Formula  System  Method  Remark  Strain-induced shift in formation energy under -2% in-plane biaxial strain on (001), q = -1, E$_F$ = E$_{VBM}$ [meV]
monoclinic HfO$_2$  strontium–tungsten complex (SrHf–WHf), most favourable atomic arrangement for each defect charge  HSE06 hybrid DFT  the supercell may bias an open shell's anisotropy; it may have changed its form; not checked against measurements  354